According to r²SCAN, monoclinic SiGeN2O in Cc, no. 9 has a mixing energy relative to Ge2N2O and Si2N2O in the Cmc21 structure of 1.668 meV/atom.